| Compound | Symmetry | Case | Method | Remark | Result |
|---|---|---|---|---|---|
| CaLa2Ir intermetallic | #166 | (11-20) facet, 6.2-Å-thick slab | optB88-vdW | - | E_vac − E_F 2.1 eV |
| Sc6RuCo | I4/mmm | (100) surface, 6.7 Å film | DFT-PBEsol | - | net magnetization 0.1 μ_B/atom |
| Hf2ZrSnS8 | Pm | sheet, 1 layer | vdW-DF-C09 | doubtful: it includes the strain energy of another functional's geometry | ΔH_f -1.4 eV per atom |
| In2SiO5 | P-1 | Mg substituting for In (site 4 of 4), 1 in 8 | DFT (r2SCAN) | - | a 6.248 Å; b-axis length 7.647 Å; c lattice constant 8.621 Å; ⟨d_NN⟩ (dopant site, 6-fold coordination) 2.122 Å; lattice volume change on a per-atom basis -1.178 % |
| silver aluminum disulfide (AgAlS2) | #156 | Ru_Ag center, substitution level 1/9 | DFT-PBEsol | - | a 3.489 Å; c lattice constant 6.761 Å; ⟨d_NN⟩ (dopant site, 4-fold coordination) 2.488 Å; lattice volume change on a per-atom basis -0.300 % |
| ordered Mg0.25Hg0.75S0.75Se0.25 | #160 | - | DFT (r2SCAN) | - | ΔH_f -0.6 eV per atom |
| TaNb2 intermetallic | #139 | - | MACE-MPA-0 (machine-learned potential) | - | minimum optical phonon frequency ω_min at the Γ point (imaginary modes negative) 138.8 cm-1 |
| Co4Ni3Ag intermetallic | #115 | - | DFT (r2SCAN) | - | a 3.623 Å; c lattice constant 6.990 Å |